Computed values

## Al4Au3Ba2Si (P-4m2, tetragonal)
DFT (r2SCAN) results
ε″ (interband, 3 eV): 11
ε″ (interband, 5 eV): 5.5